First-principles data

crystal; system; method; bond length from Hg to the ligand's sulfuryl O [Å]; shortest Hg–Ow bond distance [Å]; greatest mercury–oxygen bond length to an aqua ligand [Å]
aqueous [Hg(SO4)(H2O)5]; "octahedral, singlet, ligand bound by 1 sulfuryl O; ligand, in any protonation state: sulfate"; B3LYP-D4/C-PCM with no outer waters; 2.295; 2.389; 2.456